DFT results

compound & space group & functional & formation energy [eV per atom] \\
\hline
Zr$_{3}$NiRhAuAl$_{3}$ & P$\bar{6}$, no. 174 & r²SCAN & -0.8 \\
YZnIn & P$\bar{6}$m2, no. 187 & r²SCAN & -0.5 \\
MnNi$_{2}$Pd$_{6}$ & C2/m, no. 12 & r²SCAN & -0.1 \\
Ca6Au5P & Immm & r²SCAN & -0.9 \\
Zr$_{3}$ZnN & Cmcm, no. 63 & r²SCAN & -1.0 \\
Ca2La3NpN6 & P-1 & r²SCAN & -1.5 \\
MgPd2Zn & P4/mmm & r²SCAN & -0.7 \\
KMgCoCl$_{6}$ & P312, no. 149 & r2SCAN+U+rVV10 & -1.5 \\